Simulation summary

Formula; Space group; Case; Theory; Remark; Surface energy per unit area [J/m^2]
ordered W0.5Mo0.5Ge2; P4/mmm; (110) facet, 4.7 Å slab; DFT-PBEsol; -; 1.79
α-quartz GeO2; P3121; (10-11) surface, 6.9 Å film; AM05; doubtful: it includes the strain energy of another functional's geometry; 1.07
AlB2-type ThSi2; -; (10-11) facet, 10.7 Å slab; GAM; -; 1.09
MgCdZnTe3; Cm; (010) facet, 8.9 Å slab; DFT-PBEsol; -; 0.30
Pb5Sn2Se7; C2/m; (010) facet, 13.4 Å slab; DFT-r2SCAN; doubtful: it includes the strain energy of another functional's geometry; 0.27
MgV5Ru6; Immm; (001) facet, 6.3 Å slab; MACE-MPA-0 (machine-learned potential); -; 2.55
CaPd2SiP; I4mm; (100) surface, 6.2 Å film; DFT-PBEsol; -; 1.25
V3SiC; Cmcm; (110) surface, 5.8 Å film; r²SCAN+rVV10; -; 3.29
BaMo2F8; Immm; (010) facet, 8.3 Å slab; DFT-PBEsol; not the ground state; 0.07
La2CoPtGe4; Amm2; (110) facet, 6.1 Å slab; HSE12s; doubtful: it includes the strain energy of another functional's geometry; 1.22
LaUAs2; P4/mmm; (110) facet, 5.9 Å slab; DFT-HSE06; doubtful: it includes the strain energy of another functional's geometry; 0.59
InNiGe; F-43m; (110) surface, 6.3 Å film; DFT-PBEsol; -; 1.06